| Formula | Space group | Method | Result |
|---|---|---|---|
| sodium silver fluoride (Na$_{2}$AgF$_{6}$) | P2$_{1}$/c | DFT (r2SCAN) | m$_{e}$* (DOS) 21 m0; 300 K effective density of conduction-band states N$_{C}$ 2.4e+21 cm^-3; spacing of the two lowest conduction bands in the spin channel of the CBM 0.00 eV; DOS effective mass m*$_{DOS}$ (holes) 25 m0; valence-band effective DOS at 300 K 3.2e+21 cm^-3; valence-band separation E$_{v1}$ − E$_{v2}$ within the VBM spin channel 0.00 eV |
| copper zinc zirconium sulfide (Cu$_{2}$ZnZrS$_{4}$) | I-42m | DFT (r2SCAN) | m$_{e}$* (DOS) 2.0 m0; 300 K effective density of conduction-band states N$_{C}$ 7.1e+19 cm^-3; CB1–CB2 separation 0.21 eV; m$_{h}$ 2.9 m0; DOS effective mass m*$_{DOS}$ (holes) 7.8 m0; valence-band effective DOS at 300 K 5.4e+20 cm^-3 |
| calcium chromium tantalum nitride (Ca$_{3}$CrTa$_{3}$N$_{8}$) | R-3m | DFT (r2SCAN) | m$_{e}$* (DOS) 0.64 m0; 300 K effective density of conduction-band states N$_{C}$ 1.3e+19 cm^-3; spacing of the two lowest conduction bands in the spin channel of the CBM 0.02 eV; m$_{h}$ 1.0 m0; DOS effective mass m*$_{DOS}$ (holes) 1.0 m0; valence-band effective DOS at 300 K 2.6e+19 cm^-3 |
| F10 Nb1 P1 | P-1 | r2SCAN+rVV10 | m$_{e}$* (DOS) 15 m0; 300 K effective density of conduction-band states N$_{C}$ 1.4e+21 cm^-3; CB1–CB2 separation 0.00 eV; DOS effective mass m*$_{DOS}$ (holes) 29 m0; valence-band effective DOS at 300 K 3.9e+21 cm^-3; energy separation ΔE to the next valence band 0.00 eV |
| C22H28CuN2O10 | P-1 | r2SCAN+rVV10 | m$_{e}$* (DOS) 9.2 m0; 300 K effective density of conduction-band states N$_{C}$ 7e+20 cm^-3; spacing of the two lowest conduction bands in the spin channel of the CBM 0.61 eV; separation between E$_{c}$↑ and E$_{c}$↓ 0.63 eV; DOS effective mass m*$_{DOS}$ (holes) 13 m0; valence-band effective DOS at 300 K 1.1e+21 cm^-3 |
| Al1 Ni1 O6 Te1 | P4$_{2}$nm | r2SCAN+U | m$_{e}$* (DOS) 7.6 m0; 300 K effective density of conduction-band states N$_{C}$ 5.3e+20 cm^-3; spacing of the two lowest conduction bands in the spin channel of the CBM 0.00 eV; m$_{h}$ 2.0 m0; DOS effective mass m*$_{DOS}$ (holes) 2.7 m0; valence-band effective DOS at 300 K 1.1e+20 cm^-3 |
| C12H8Cl6O2 | P-1 | r2SCAN+rVV10 | m$_{e}$* (DOS) 7.9 m0; 300 K effective density of conduction-band states N$_{C}$ 5.5e+20 cm^-3; CB1–CB2 separation 0.31 eV; m$_{h}$ 15 m0; DOS effective mass m*$_{DOS}$ (holes) 11 m0; valence-band effective DOS at 300 K 9e+20 cm^-3 |
| Mg2ScNbN4 | P2/m | DFT (r2SCAN) | m$_{e}$* (DOS) 0.41 m0; 300 K effective density of conduction-band states N$_{C}$ 6.5e+18 cm^-3; CB1–CB2 separation 1.87 eV; m$_{h}$ 0.63 m0; DOS effective mass m*$_{DOS}$ (holes) 0.92 m0; valence-band effective DOS at 300 K 2.2e+19 cm^-3 |
| barium fluoride (BaF$_{4}$) | R-3m | DFT (r2SCAN) | m$_{e}$* (DOS) 29 m0; 300 K effective density of conduction-band states N$_{C}$ 3.9e+21 cm^-3; m$_{h}$ 1.1 m0; DOS effective mass m*$_{DOS}$ (holes) 13 m0; valence-band effective DOS at 300 K 1.1e+21 cm^-3; energy separation ΔE to the next valence band 0.06 eV |
| barium rhenium nitride (BaReN$_{3}$) | C2/c | DFT (r2SCAN) | m$_{e}$* (DOS) 2.6 m0; 300 K effective density of conduction-band states N$_{C}$ 1.1e+20 cm^-3; CB1–CB2 separation 0.09 eV; m$_{h}$ 5.3 m0; DOS effective mass m*$_{DOS}$ (holes) 6.2 m0; valence-band effective DOS at 300 K 3.9e+20 cm^-3 |
| rhombohedral InAgRb2Cl6 | R-3 | r2SCAN+rVV10 | m$_{e}$* (DOS) 0.36 m0; 300 K effective density of conduction-band states N$_{C}$ 5.5e+18 cm^-3; CB1–CB2 separation 3.45 eV; m$_{h}$ 0.95 m0; DOS effective mass m*$_{DOS}$ (holes) 5.4 m0; valence-band effective DOS at 300 K 3.2e+20 cm^-3 |
| LaBN2 | R-3c | DFT (r2SCAN) | m$_{e}$* (DOS) 1.5 m0; 300 K effective density of conduction-band states N$_{C}$ 4.8e+19 cm^-3; CB1–CB2 separation 0.00 eV; m$_{h}$ 1.3 m0; DOS effective mass m*$_{DOS}$ (holes) 2.8 m0; valence-band effective DOS at 300 K 1.2e+20 cm^-3 |
| LaAgAsF | P4/nmm | DFT (r2SCAN) | m$_{e}$* (DOS) 0.22 m0; 300 K effective density of conduction-band states N$_{C}$ 2.5e+18 cm^-3; CB1–CB2 separation 0.59 eV; m$_{h}$ 0.32 m0; DOS effective mass m*$_{DOS}$ (holes) 0.90 m0; valence-band effective DOS at 300 K 2.2e+19 cm^-3 |
| Co2Sn3Te3 | R-3 | DFT (r2SCAN) | m$_{e}$* (DOS) 5.1 m0; 300 K effective density of conduction-band states N$_{C}$ 2.9e+20 cm^-3; CB1–CB2 separation 0.00 eV; m$_{h}$ 0.23 m0; DOS effective mass m*$_{DOS}$ (holes) 0.21 m0; valence-band effective DOS at 300 K 2.4e+18 cm^-3 |
| As2 Cu1 Fe2 H2 O10 | P-1 | r2SCAN+U | m$_{e}$* (DOS) 7.6 m0; 300 K effective density of conduction-band states N$_{C}$ 5.3e+20 cm^-3; spacing of the two lowest conduction bands in the spin channel of the CBM 0.06 eV; m$_{h}$ 9.7 m0; DOS effective mass m*$_{DOS}$ (holes) 8.4 m0; valence-band effective DOS at 300 K 6.1e+20 cm^-3 |
| Ni1 P1 Rb1 S4 | I4/mcm | r2SCAN+rVV10 | m$_{e}$* (DOS) 2.0 m0; 300 K effective density of conduction-band states N$_{C}$ 7.3e+19 cm^-3; CB1–CB2 separation 0.28 eV; m$_{h}$ 4.5 m0; DOS effective mass m*$_{DOS}$ (holes) 5.1 m0; valence-band effective DOS at 300 K 2.9e+20 cm^-3 |
| RbSm3F10 | Fm-3m | DFT (r2SCAN) | m$_{e}$* (DOS) 1.1 m0; 300 K effective density of conduction-band states N$_{C}$ 3e+19 cm^-3; CB1–CB2 separation 0.99 eV; m$_{h}$ 24 m0; DOS effective mass m*$_{DOS}$ (holes) 24 m0; valence-band effective DOS at 300 K 3e+21 cm^-3 |
| yttrium indium sulfide (YInS$_{3}$) | P2$_{1}$/m | r2SCAN+rVV10 | m$_{e}$* (DOS) 0.99 m0; 300 K effective density of conduction-band states N$_{C}$ 2.5e+19 cm^-3; CB1–CB2 separation 0.17 eV; m$_{h}$ 1.5 m0; DOS effective mass m*$_{DOS}$ (holes) 1.9 m0; valence-band effective DOS at 300 K 6.6e+19 cm^-3 |
| B2 Cu1 F8 Tl1 | R-3 | DFT (r2SCAN) | m$_{e}$* (DOS) 0.73 m0; 300 K effective density of conduction-band states N$_{C}$ 1.6e+19 cm^-3; CB1–CB2 separation 2.06 eV; energy separation ΔE to the next valence band 0.00 eV |
| BaNb3O7N | Cm | DFT (r2SCAN) | m$_{e}$* (DOS) 1.9 m0; 300 K effective density of conduction-band states N$_{C}$ 6.5e+19 cm^-3; CB1–CB2 separation 0.73 eV; m$_{h}$ 3.8 m0; DOS effective mass m*$_{DOS}$ (holes) 8.8 m0; valence-band effective DOS at 300 K 6.5e+20 cm^-3 |
| barium vanadium chloride (Ba$_{2}$VCl$_{6}$) | P2$_{1}$/c | r2SCAN+U+rVV10 | m$_{e}$* (DOS) 12 m0; 300 K effective density of conduction-band states N$_{C}$ 1e+21 cm^-3; spacing of the two lowest conduction bands in the spin channel of the CBM 0.09 eV; DOS effective mass m*$_{DOS}$ (holes) 27 m0; valence-band effective DOS at 300 K 3.4e+21 cm^-3; valence-band separation E$_{v1}$ − E$_{v2}$ within the VBM spin channel 0.01 eV |
| C$_{28}$H$_{32}$N$_{2}$Si$_{2}$ | P-1 | r2SCAN+rVV10 | m$_{e}$* (DOS) 5.2 m0; 300 K effective density of conduction-band states N$_{C}$ 3e+20 cm^-3; CB1–CB2 separation 0.22 eV; m$_{h}$ 3.8 m0; DOS effective mass m*$_{DOS}$ (holes) 4.5 m0; valence-band effective DOS at 300 K 2.4e+20 cm^-3 |
| gallium tantalum vanadium selenide (GaTa$_{2}$V$_{2}$Se$_{8}$) | Imm2 | DFT (r2SCAN) | m$_{e}$* (DOS) 0.96 m0; 300 K effective density of conduction-band states N$_{C}$ 2.4e+19 cm^-3; spacing of the two lowest conduction bands in the spin channel of the CBM 0.00 eV; separation between E$_{c}$↑ and E$_{c}$↓ 0.51 eV; m$_{h}$ 5.5 m0; DOS effective mass m*$_{DOS}$ (holes) 4.6 m0 |
| manganese protactinium neptunium oxide (MnPaNpO$_{6}$) | C2/c | r2SCAN+U | m$_{e}$* (DOS) 7.0 m0; 300 K effective density of conduction-band states N$_{C}$ 4.7e+20 cm^-3; spacing of the two lowest conduction bands in the spin channel of the CBM 0.00 eV; separation between E$_{c}$↑ and E$_{c}$↓ 0.62 eV; m$_{h}$ 19 m0; DOS effective mass m*$_{DOS}$ (holes) 8.8 m0 |
| calcium aluminum osmium oxide (Ca$_{2}$AlOsO$_{6}$) | P2$_{1}$/c | DFT (r2SCAN) | m$_{e}$* (DOS) 2.7 m0; 300 K effective density of conduction-band states N$_{C}$ 1.1e+20 cm^-3; spacing of the two lowest conduction bands in the spin channel of the CBM 0.26 eV; m$_{h}$ 2.1 m0; DOS effective mass m*$_{DOS}$ (holes) 2.2 m0; valence-band effective DOS at 300 K 8.1e+19 cm^-3 |
| Sr2CaOsO6 | P21/c | DFT (r2SCAN) | m$_{e}$* (DOS) 12 m0; 300 K effective density of conduction-band states N$_{C}$ 1e+21 cm^-3; spacing of the two lowest conduction bands in the spin channel of the CBM 0.00 eV; m$_{h}$ 6.0 m0; DOS effective mass m*$_{DOS}$ (holes) 9.0 m0; valence-band effective DOS at 300 K 6.7e+20 cm^-3 |
| lithium niobium oxide (LiNb$_{3}$O$_{8}$) | Cm | DFT (r2SCAN) | m$_{e}$* (DOS) 14 m0; 300 K effective density of conduction-band states N$_{C}$ 1.4e+21 cm^-3; CB1–CB2 separation 0.38 eV; m$_{h}$ 5.7 m0; DOS effective mass m*$_{DOS}$ (holes) 12 m0; valence-band effective DOS at 300 K 1.1e+21 cm^-3 |
| C$_{6}$H$_{11}$Cl$_{3}$O$_{2}$ | P2$_{1}$ | r2SCAN+rVV10 | m$_{e}$* (DOS) 12 m0; 300 K effective density of conduction-band states N$_{C}$ 1.1e+21 cm^-3; CB1–CB2 separation 0.04 eV; m$_{h}$ 15 m0; DOS effective mass m*$_{DOS}$ (holes) 8.4 m0; valence-band effective DOS at 300 K 6.1e+20 cm^-3 |
| La3BiS6 | R-3 | r2SCAN+rVV10 | m$_{e}$* (DOS) 2.3 m0; 300 K effective density of conduction-band states N$_{C}$ 8.7e+19 cm^-3; CB1–CB2 separation 0.00 eV; m$_{h}$ 1.5 m0; DOS effective mass m*$_{DOS}$ (holes) 2.9 m0; valence-band effective DOS at 300 K 1.2e+20 cm^-3 |
| SrLaNiRuO6 | Pc | r2SCAN+U | m$_{e}$* (DOS) 7.9 m0; 300 K effective density of conduction-band states N$_{C}$ 5.6e+20 cm^-3; spacing of the two lowest conduction bands in the spin channel of the CBM 0.00 eV; m$_{h}$ 8.0 m0; DOS effective mass m*$_{DOS}$ (holes) 10 m0; valence-band effective DOS at 300 K 8e+20 cm^-3 |
| Ba1 Cl1 F2 Na1 | P4mm | DFT (r2SCAN) | m$_{e}$* (DOS) 0.56 m0; 300 K effective density of conduction-band states N$_{C}$ 1.1e+19 cm^-3; CB1–CB2 separation 0.95 eV; m$_{h}$ 4.2 m0; DOS effective mass m*$_{DOS}$ (holes) 10 m0; valence-band effective DOS at 300 K 8.2e+20 cm^-3 |
| sodium cerium samarium sulfide (Na$_{3}$Ce$_{2}$SmS$_{6}$) | C2/m | DFT (r2SCAN) | m$_{e}$* (DOS) 1.7 m0; 300 K effective density of conduction-band states N$_{C}$ 5.5e+19 cm^-3; spacing of the two lowest conduction bands in the spin channel of the CBM 0.04 eV; separation between E$_{c}$↑ and E$_{c}$↓ 0.13 eV; m$_{h}$ 47 m0; DOS effective mass m*$_{DOS}$ (holes) 14 m0 |